First-principles data

Compound; Case; Theory; Remark; Result
clean (110) surface of RuAl; "Mo atom (in Cl3MoO; bonded to O and 3 Cl, and to 2 Ru of the surface) of reacted MoOCl4 (split into Cl3MoO (on Al and Ru) and Cl (on Al and Ru)), coverage 1.00 per nm²"; RPBE ΔSCF on r2SCAN+rVV10 geometries; "its lab check passed, but had no case like this; its calibration, in a metal, may not carry over; other products may be lower; less sure for a transition metal in a compound"; Fermi-referenced Mo 3d5/2 XPS binding energy calibrated to a single measured peak 229.12 eV
bare AlN(10-10); "Mo atom (in ClMoO2; bonded to 2 O and Cl, and to N of the surface) of the adsorbed product of the step MoO2Cl2 → MoO2Cl* + Cl*, coverage 1.08 per nm²"; PBEsol ΔSCF on r2SCAN+rVV10 geometries; "its lab check passed, but had no case like this; its calibration, in a metal, may not carry over; the product may have lower forms; less sure, as electrons probably drifted into a level that the hole pulls down; functionals disagree widely; less sure for a transition metal in a compound"; Mo 3d5/2 XPS peak position on a binding-energy scale zeroed at the adsorbate-free surface's vacuum level and calibrated with one measured line 236.14 eV
0.5 ML O(3-fold hollow)/Mo(110)-(2×1); "surface Mo atom (bonded to H, O and 10 Mo; 1.1 Å below the adsorbate-free surface's top heavy atom) beside reacted HF (split into F (on Mo) and H (on Mo)), coverage 0.89 per nm²"; PBEsol ΔSCF on r2SCAN+rVV10 geometries; "its lab check passed, but had no case like this; other products may be lower"; "Fermi-referenced Mo 3d5/2 XPS binding energy calibrated to a single measured peak 228.06 eV; E_B(Mo 3d5/2) − E_B(substrate Mo 3d5/2) 0.16 eV"
amorphous InGaZnO4 with 6.9 OH per nm²; Mo atom (bonded to 2 O and 2 Cl, and to 2 O of the surface) of intact adsorbed MoO2Cl2, coverage 0.86 per nm²; r2SCAN ΔSCF on r2SCAN+rVV10 geometries; "its lab check passed, but had no case like this; one small patch, and a learned potential made the glass; the surface is metastable, as it has a lower form; partly dissociated, with a bond stretched by over 18%; its calibration, in a metal, may not carry over; at best metastable, as a reacted form is lower; a bond of the surface opens; less sure, as electrons probably drifted into a level that the hole pulls down; functionals disagree widely; less sure for a transition metal in a compound"; Mo 3d5/2 XPS peak position on a binding-energy scale zeroed at the adsorbate-free surface's vacuum level and calibrated with one measured line 237.15 eV
amorphous Al₂O₃ film with Mo(110) top and bottom electrodes and 6.2 × 10¹⁴ cm⁻² of extra oxygen; "Mo atom (bonded to 1 O at 2.21 Å, 8 Mo at 2.53 to 3.30 Å and 1 Al at 2.78 Å; 2.0 Å from the defect's centre; in the electrode's outer plane) at an O vacancy (1.2 Å outside the electrode's outer plane) in a stack"; LAK ΔSCF on r2SCAN geometries; "atoms' shifts narrowly missed their lab check; one small model of the interface; the stack has a lower, rebuilt form"; "XPS binding energy of Mo 3d5/2 with respect to the Fermi level, calibrated to a single experimental line 227.97 eV; ΔBE of Mo 3d (reference: mean line inside the electrode, defect absent) -0.14 eV"
HfO₂(001) (monoclinic, clean surface); Mo atom (bonded to 2 O and 2 Cl, and to 2 O of the surface) of intact adsorbed MoO2Cl2, coverage 0.95 per nm²; HSE06 ΔSCF on r2SCAN+rVV10 geometries; "its lab check passed, but had no case like this; the surface is metastable, as it has a lower form; partly dissociated, with a bond stretched by over 18%; its calibration, in a metal, may not carry over; at best metastable, as a reacted form is lower; a bond of the surface opens; less sure, as electrons probably drifted into a level that the hole pulls down; functionals disagree widely; less sure for a transition metal in a compound"; Mo 3d5/2 XPS peak position on a binding-energy scale zeroed at the adsorbate-free surface's vacuum level and calibrated with one measured line 238.87 eV
distorted cubic TaN(100) without adsorbates; Mo atom (bonded to 6 C) of intact adsorbed Mo(CO)6, coverage 0.65 per nm²; r2SCAN ΔSCF on r2SCAN+rVV10 geometries; "its lab check passed, but had no case like this; the thin slab distorts; the surface is metastable, as it has a lower form; the slab is probably too thin, so it may be 0.4 eV off; its calibration, in a metal, may not carry over; less sure for a transition metal in a compound"; Fermi-referenced Mo 3d5/2 XPS binding energy calibrated to a single measured peak 228.13 eV
(2×2)-O_hcp/Ru(0001) at θ_O = 0.25; Mo atom (bonded to O and 4 Cl, and to O of the surface) of intact adsorbed MoOCl4, coverage 0.99 per nm²; RPBE ΔSCF on r2SCAN+rVV10 geometries; "its lab check passed, but had no case like this; its calibration, in a metal, may not carry over; at best metastable, as a reacted form is lower; less sure for a transition metal in a compound"; Fermi-referenced Mo 3d5/2 XPS binding energy calibrated to a single measured peak 229.51 eV
bixbyite In₂O₃ exposing an adsorbate-free (111) plane; "Mo atom (in ClMoO2; bonded to 2 O and Cl, and to O of the surface) of the adsorbed product of the step MoO2Cl2 → MoO2Cl* + Cl*, coverage 0.56 per nm²"; PBEsol ΔSCF on r2SCAN+rVV10 geometries; "its lab check passed, but had no case like this; its calibration, in a metal, may not carry over; the product may have lower forms; less sure, as electrons probably drifted into a level that the hole pulls down; functionals disagree widely; less sure for a transition metal in a compound"; Mo 3d5/2 XPS peak position on a binding-energy scale zeroed at the adsorbate-free surface's vacuum level and calibrated with one measured line 237.26 eV
uncovered (111) face of iridium; Mo atom (bonded to 2 O and 2 Cl, and to 2 Ir of the surface) of intact adsorbed MoO2Cl2, coverage 0.98 per nm²; RPBE ΔSCF on r2SCAN+rVV10 geometries; "its lab check passed, but had no case like this; partly dissociated, with a bond stretched by over 18%; its calibration, in a metal, may not carry over; at best metastable, as a reacted form is lower; less sure for a transition metal in a compound"; Fermi-referenced Mo 3d5/2 XPS binding energy calibrated to a single measured peak 229.43 eV
a-Al₂O₃ on monolayer MoS₂; mean line of the regular Mo atoms inside the monolayer MoS2 in a stack; HSE06 ΔSCF on HSE06+D3(BJ) geometries; one small model of the interface; core-level Mo 3d5/2 binding energy (from the valence band maximum of monolayer MoS2, calibrated to one measured line) 228.38 eV
bare Co(0001); "Mo atom (in Cl2MoO; bonded to O and 2 Cl, and to 2 Co of the surface) of reacted MoOCl4 (split into Cl2MoO (on Co) and 2 × Cl (on Co)), coverage 1.19 per nm²"; r2SCAN ΔSCF on r2SCAN+rVV10 geometries; "its lab check passed, but had no case like this; its calibration, in a metal, may not carry over; other products may be lower; about the mean of a spin-split line; less sure for a transition metal in a compound"; Fermi-referenced Mo 3d5/2 XPS binding energy calibrated to a single measured peak 228.84 eV